Simulation summary

* aminated monoclinic HfO₂(001) slab with 3.8 NH₂ and 3.8 OH per nm², both in bridge sites, surface Hf atom (bonded to 6 O, and to O of the adsorbate; 1.6 Å below the adsorbate-free surface's top heavy atom) beside reacted acetic acid (split into C2H3O2 (on Hf) and H (on N)), at a coverage of 0.95/nm²: HSE06 ΔSCF on r²SCAN+rVV10 geometries (remark: its lab check passed, but had no case like this; the surface is metastable, as it has a lower form; its calibration, in a metal, may not carry over; other products may be lower; less sure for a transition metal in a compound) binding energy Eb of the hafnium 4f7/2 level with respect to the vacuum level of the surface without adsorbates (calibrated to one measured line) 20.94 eV
* (0001) face of beta-Si₃N₄ bearing 6.0 NH₂ and 6.0 NH species per square nanometre, Hf atom (bonded to 4 O, and to N of the surface) of intact adsorbed Hf(OiPr)4, at a coverage of 0.67/nm²: PBEsol ΔSCF on r²SCAN+rVV10 geometries (remark: its lab check passed, but had no case like this; its calibration, in a metal, may not carry over; less sure for a transition metal in a compound) binding energy Eb of the hafnium 4f7/2 level with respect to the vacuum level of the surface without adsorbates (calibrated to one measured line) 19.73 eV
* silanol-terminated SiO₂ (α-cristobalite, (101) face) with 4.9 single ≡Si–OH sites per nm², Hf atom (in C12H16HfN; bonded to N and 10 C, and to O of the surface) of the adsorbed product of the step O-Hf(MeCp)2(OMe)* + NH3 → O-Hf(MeCp)2(NH2)* + MeOH (earlier: Hf(MeCp)2Me(OMe) binds at O-H and loses Me as CH4), at a coverage of 0.61/nm²: HSE06 ΔSCF on r²SCAN+rVV10 geometries (remark: its lab check passed, but had no case like this; its calibration, in a metal, may not carry over; the product may have lower forms; less sure for a transition metal in a compound) binding energy Eb of the hafnium 4f7/2 level with respect to the vacuum level of the surface without adsorbates (calibrated to one measured line) 21.49 eV
* pristine (1̄11) facet of m-ZrO₂, Hf atom (bonded to 4 N, and to 2 O of the surface) of intact adsorbed Hf(NEtMe)4, at a coverage of 0.75/nm²: r²SCAN ΔSCF on r²SCAN+rVV10 geometries (remark: its lab check passed, but had no case like this; its calibration, in a metal, may not carry over; less sure for a transition metal in a compound) binding energy Eb of the hafnium 4f7/2 level with respect to the vacuum level of the surface without adsorbates (calibrated to one measured line) 20.49 eV
* clean Al(111) surface, Hf atom (in Cl3Hf; bonded to 3 Cl, and to 3 Al of the surface) of the adsorbed product of the step HfCl4 → HfCl3* + Cl*, at a coverage of 0.91/nm²: r²SCAN ΔSCF on r²SCAN+rVV10 geometries (remark: its lab check passed, but had no case like this; its calibration, in a metal, may not carry over; the product may have lower forms; less sure for a transition metal in a compound) Hf 4f7/2 core-level binding energy (CLBE, Fermi-level reference, aligned to one measured peak) 15.87 eV
* TiN(111) covered by 2/3 ML O + 1/3 ML OH, both on the N sites that continue the bulk lattice, Hf atom (in C6H18HfN3; bonded to 3 N, and to O of the surface) of the adsorbed product of the step O-H* + Hf(NMe2)4 → O-Hf(NMe2)3* + HNMe2, at a coverage of 1.08/nm²: r²SCAN ΔSCF on r²SCAN+rVV10 geometries (remark: its lab check passed, but had no case like this; an idealized termination; its calibration, in a metal, may not carry over; the product may have lower forms; the hole is probably overscreened in this small cell; less sure for a transition metal in a compound) Hf 4f7/2 core-level binding energy (CLBE, Fermi-level reference, aligned to one measured peak) 16.07 eV
* Ir(111)-(2×2) with 0.25 ML of O in fcc sites, Hf atom (bonded to 4 Cl, and to O of the surface) of intact adsorbed HfCl4, at a coverage of 0.98/nm²: r²SCAN ΔSCF on r²SCAN+rVV10 geometries (remark: its lab check passed, but had no case like this; its calibration, in a metal, may not carry over; less sure for a transition metal in a compound) Hf 4f7/2 core-level binding energy (CLBE, Fermi-level reference, aligned to one measured peak) 16.19 eV
* hydroxylated α-Al2O3(0001), with 15.3 bridging OH per nm², Hf atom (in H2HfO2; bonded to 2 O, and to 3 O of the surface) of the adsorbed product of the step O-H* + O-Hf(OH)3* → (O)2Hf(OH)2* + H2O (earlier: HfCl4 binds at O-H and loses Cl as HCl, then H2O replaces the grafted group's Cl with OH, releasing HCl (three times)), coverage 0.73 per nm²: PBEsol ΔSCF on r²SCAN+rVV10 geometries (remark: its lab check passed, but had no case like this; its calibration, in a metal, may not carry over; the product may have lower forms; less sure for a transition metal in a compound) binding energy Eb of the hafnium 4f7/2 level with respect to the vacuum level of the surface without adsorbates (calibrated to one measured line) 19.83 eV
* bare (110) face of GaAs, Hf atom (in C6H18HfN3; bonded to 3 N, and to 2 As of the surface) of the adsorbed product of the step Hf(NMe2)4 → Hf(NMe2)3* + NMe2*, at a coverage of 0.74/nm²: r²SCAN ΔSCF on r²SCAN+rVV10 geometries (remark: its lab check passed, but had no case like this; its calibration, in a metal, may not carry over; the product may have lower forms; less sure, as electrons probably drifted into a level that the hole pulls down; less sure for a transition metal in a compound) binding energy Eb of the hafnium 4f7/2 level with respect to the vacuum level of the surface without adsorbates (calibrated to one measured line) 20.87 eV
* clean W(110) surface, Hf atom (in C8H23HfN4; bonded to 4 N) of reacted Hf(NMe2)4 (split into C8H23HfN4 (on W) and H (on W)), at a coverage of 0.88/nm²: r²SCAN ΔSCF on r²SCAN+rVV10 geometries (remark: its lab check passed, but had no case like this; its calibration, in a metal, may not carry over; other products may be lower; less sure for a transition metal in a compound) Hf 4f7/2 core-level binding energy (CLBE, Fermi-level reference, aligned to one measured peak) 15.16 eV
* hydroxylated hexagonal La₂O₃(0001) (10.0 OH/nm²), Hf atom (in C6H18HfN3; bonded to 3 N, and to 3 O of the surface) of the adsorbed product of the step O-H* + Hf(NMe2)4 → O-Hf(NMe2)3* + HNMe2, at a coverage of 0.83/nm²: PBEsol ΔSCF on r²SCAN+rVV10 geometries (remark: its lab check passed, but had no case like this; one of several forms of this termination; the surface is metastable, as it has a lower form; its calibration, in a metal, may not carry over; the product may have lower forms; a little less sure, as it converged slowly; less sure for a transition metal in a compound) binding energy Eb of the hafnium 4f7/2 level with respect to the vacuum level of the surface without adsorbates (calibrated to one measured line) 18.36 eV
* pristine NiSi(010) in the Pnma setting with b as the smallest lattice parameter, Hf atom (bonded to 4 Cl, and to 2 Ni and Si of the surface) of intact adsorbed HfCl4, at a coverage of 0.89/nm²: RPBE ΔSCF on r²SCAN+rVV10 geometries (remark: its lab check passed, but had no case like this; the thin slab distorts; the surface is metastable, as it has a lower form; its calibration, in a metal, may not carry over; less sure for a transition metal in a compound) Hf 4f7/2 core-level binding energy (CLBE, Fermi-level reference, aligned to one measured peak) 16.12 eV